According to r2SCAN+rVV10, PbTl2Rb2Br6 (space group No. 12) has an electron mass (along b) of 0.38 m_e, an electron mass (at 12° from the normal to the ab plane) of 0.40 m_e and an electron mass (at 12° from a) of 1.7 m_e. According to r2SCAN shifted to the HSE06 gap, GdCeO2S (space group No. 156) has an onset of direct absorption at 1 per μm of 2.79 eV, a calculated onset above band gap of 0.05 eV, an onset of direct absorption at 10 per μm of 2.84 eV, a direct absorption at 589 nm of 0.00 per μm and an efficiency of an ideal solar cell 0.5 μm thick by direct absorption of 6.7 %. According to r²SCAN, Bi2CmO4Br (space group No. 123) has a nearest neighbours (Bi–O) of 2.24 Å, a nearest neighbours (Cm–O) of 2.45 Å and a nearest neighbours (Bi–Br) of 3.51 Å. At the r²SCAN level, CuNi14Ta (space group No. 123) shows a states at Fermi level with spin-orbit coupling of 1.10 per eV per atom and a cohesive energy with spin-orbit coupling of 4.74 eV/atom. According to r²SCAN, Cu5Pt6B (space group No. 71) has a calculated band gap with spin-orbit coupling of 0.00 eV. At the r2SCAN + spin-orbit coupling level, C16H14Br2N2 (space group No. 14) shows a r2SCAN gap with the coupling of 3.27 eV. At the r²SCAN level, Ru3NbSc2 (space group No. 65) shows a permittivity at 633 nm (ε1) of 9.3 and a permittivity at 633 nm (ε2) of 29. According to r2SCAN+U, Ca3Cu2NiP4O16 (space group No. 4) has an electrons per atom (filled shells, Cu 3d) of 9.2, a band centre from the valence band top (filled shells, Cu 3d) of -3.38 eV, an electrons per atom (filled shells, Ni 3d) of 8.2, a band centre from the valence band top (filled shells, Ni 3d) of -2.65 eV, an electrons per atom (filled shells, P 3p) of 1.0 and a band centre from the valence band top (filled shells, P 3p) of -5.15 eV. At the r2SCAN+rVV10 level, CuKTeSe3 (space group No. 11) shows an energy of formation of -0.45 eV per atom. According to r²SCAN, Ni5RhZn6 (space group Cmmm) has an elastic constant (C44) of 120 GPa, an elastic constant (C55) of 122 GPa and an elastic constant (C66) of 28.8 GPa. At the r²SCAN level, Y2Ba9Si6O24 (space group No. 148) shows a mean electron mass of 0.57 electron masses. At the r2SCAN+rVV10 level, NbFrTe3 (space group No. 186) shows a resistivity times mean free path along worst axis of 148 ×10⁻¹⁶ Ω m². At the r2SCAN+rVV10 level, PtAgNaBr6 (space group No. 163) shows a field gradient Vzz (Br) of 57.0 ×10²¹ V/m², a field gradient's asymmetry (Br) of 0.32, a quadrupole coupling size (Br) of 425 MHz and a highest NQR line (Br) of 216 MHz. At the r²SCAN level, InSe2 (space group No. 63) shows a density of 6.11 g/cm³. According to r²SCAN, Cu2IrZr3 (space group No. 65) has an interband ε2 (0.5 eV) of 64, an interband ε2 (0.75 eV) of 54, an interband ε2 (1 eV) of 51, an interband ε2 (1.25 eV) of 35, an interband ε2 (1.5 eV) of 30 and an interband ε2 (2 eV) of 16. At the r²SCAN level, MgSc4O (space group No. 15) shows an energy of formation of -1.04 eV per atom.